HSE06 predicts that MgZn2SSe2 (Imm2) has a cell volume per atom of 23.0 Å³/atom. PBEsol predicts that BaAu<sub>2</sub>BiSb (P4/nmm, No. 129) has a cell volume per atom of 27.1 Å³/atom.